DFT results

We ran HSE06@PBE on ZrRuN$_2$ (space group R$\bar{3}$m, rhombohedral) and found that its theoretical smallest direct gap is 1.893 eV.
When kappa-Ga$_2$O$_3$ (space group Pna2$_1$, orthorhombic) is calculated with DFT-HSE06, the theoretical smallest direct gap is 4.281 eV. Measurements on Ga2O3 (Pna21) find a smallest direct gap of 4.9 eV (ε (κ)).